Simulation summary

Ruddlesden-Popper strontium orthotitanate, Na-on-Sr substitution, 1/10 substitution; DSH; calculated occupied-unoccupied gap: 0.000 eV; net magnetic moment of the simulation cell (spin only): 1 μB; maximum spin magnetic moment on a single atom: 0.252 μB
Ga2BP3 [P3m1], neutral B vacancy (site 2 of 2), 48-atom cell; DFT-PBEsol (remark: doubtful: the moment doesn't fit the electron count, so bands are partly filled on this k-mesh); calculated occupied-unoccupied gap: 0.000 eV
Ga₃AlP₃As [Pmm2], O-on-P substitution (site 3 of 6), 1/12 substitution; DFT-PBEsol; calculated occupied-unoccupied gap: 0.000 eV
In₂Ga₂As₃Sb [Pmm2], Ge-on-Ga substitution (next to 4 As), 1/8 substitution; r²SCAN+SOC; calculated occupied-unoccupied gap: 0.000 eV
zinc-blende ZnPo; r²SCAN-L; calculated occupied-unoccupied gap: 0.000 eV
NbVO₅ [Pnma], Ga-on-vanadium substitution, 1/4 substitution; DFT-HSE06; calculated occupied-unoccupied gap: 0.000 eV; maximum spin magnetic moment on a single atom: 0.468 μB
indium antimonide-I; DFT-r2SCAN; calculated occupied-unoccupied gap: 0.000 eV
CsIn₃ [F222], Ga-on-In substitution (6-fold site), 1/18 substitution; DFT-r2SCAN; calculated occupied-unoccupied gap: 0.122 eV
sphalerite zinc telluride, Rh-on-Zn substitution, 1/16 substitution; GW (G0W0@r²SCAN); calculated occupied-unoccupied gap: 0.998 eV
TiSSe, N-on-S substitution in a sheet, 1/12 substitution; DFT-PBEsol; calculated occupied-unoccupied gap: 0.000 eV
Rb₂IrO₂F₄ [C2/m], N-on-O substitution, 1/8 substitution; DFT-HSE06; calculated occupied-unoccupied gap: 1.756 eV; net magnetic moment of the simulation cell (spin only): 3 μB; maximum spin magnetic moment on a single atom: 0.452 μB
CN5H4Cl [Cc], Te substituting for Cl, 1 in 4; DSH; calculated occupied-unoccupied gap: 3.253 eV; net magnetic moment of the simulation cell (spin only): 1 μB; maximum spin magnetic moment on a single atom: 0.291 μB